Calculated properties

K2Cu3P4O12F4 in P21/c; r2SCAN+U; θCW -9.4 K
Ag₂FeSbO₆ in #14; r2SCAN+U; θCW -61 K
CsFe(CO₃)₂ in #148; r2SCAN+U; θCW -99 K
Ni3Rh2Ir2 in C2/m; DFT (r2SCAN); θCW 200 K
MgMnTeO₆ in #163; r2SCAN+U; θCW -17 K
calcium silver fluoride (CaAg₅F₈) in #82; DFT (r2SCAN); θCW 9.9 K
VRh3Zn2 in P4/mmm; DFT (r2SCAN) (remark: With all its spins parallel, the crystal lies 3.2 meV per spin above this order in r2SCAN, which is far more than in the model. So its spins don't follow the model, and none of these values can be relied on); θCW 173 K
lithium yttrium osmium oxide (LiY₂OsO₆) in #14; DFT (r2SCAN); θCW -115 K